Calculated properties

KCaNbS₄ [Pnma] by a learned potential, on a structure that the potential relaxed and DFT didn't → MLIP-relaxed volume (no DFT relaxation) 28.46 Å³/atom, formation energy from a machine-learning potential on its own relaxed structure without DFT relaxation -1.487 eV per atom, MLIP energy above competing phases (MLIP-relaxed structure, no DFT relaxation) 111 meV per atom
Gd₃B₂N₃ [Cmmm] by r²SCAN → volume 13.1 Å³/atom
MoBr₂F [C2/m] by rev-vdW-DF2 → maximum on-site magnetic moment 0.99 μ_B, magnetisation μ0M 0.00 T, ferromagnetic stabilization energy relative to the lowest competing magnetic order -148 meV per magnetic atom
TlCrO3 [R3c] by r²SCAN+U+rVV10 → volume 11.1 Å³/atom